Simulation summary

With GW (G0W0 from r2SCAN), we obtain for rhombohedral Sr$_2$AsI (space group No. 166) a calculated band gap of 2.68 eV.